diffusion of the pair of substitutional Mo and a vacancy on Si sites along the (110) twin boundary in MnP-type NiSi was studied in PBEsol (remark: not checked against measurements), where its energy change on moving the defect from bulk NiSi to the boundary (negative if energetically favourable) equals -1.84 eV.